[rev-vdW-DF2] tetragonal CuSn3O4 [P4mm]: enthalpy of formation = -1.21 eV per atom
[LDA] hexagonal Fe6CoNi [P-6m2] (remark: doubtful: it includes the strain energy of another functional's geometry): enthalpy of formation = 0.22 eV per atom